Computed values

With r²SCAN, we obtain for TiTaAlC in P6₃mc, hexagonal a calculated electronic band gap of 0.00 eV.